{"formula": "triclinic cesium tin sulfide CsSnS3", "sg": "P-1", "xc": "r2SCAN", "calculated density [g/cc]": 3.56, "E_hull (compound itself excluded from the hull) [meV atom⁻¹]": -12, "crystal binding energy relative to isolated atoms [eV atom⁻¹]": 3.40, "experiment": "density = 3.78 g/cm³ (triclinic, single crystal, X-ray density)"}
{"formula": "hexagonal intermetallic Ru3Os", "sg": "P63/mmc", "xc": "r2SCAN", "calculated density [g/cc]": 15.05, "E_hull (compound itself excluded from the hull) [meV atom⁻¹]": 0, "crystal binding energy relative to isolated atoms [eV atom⁻¹]": 6.76, "N(EF) [per eV per atom]": 0.68}
{"formula": "tetragonal barium yttrium zinc oxide Ba5Y8Zn4O21", "sg": "I4/m", "xc": "r2SCAN+rVV10", "calculated density [g/cc]": 6.20, "E_hull (compound itself excluded from the hull) [meV atom⁻¹]": -6, "crystal binding energy relative to isolated atoms [eV atom⁻¹]": 6.18}
{"formula": "orthorhombic gallium vanadium oxide Ga2VO4", "sg": "Imma", "xc": "r2SCAN", "calculated density [g/cc]": 5.80, "E_hull (compound itself excluded from the hull) [meV atom⁻¹]": 73, "crystal binding energy relative to isolated atoms [eV atom⁻¹]": 5.24, "N(EF) [per eV per atom]": 0.11}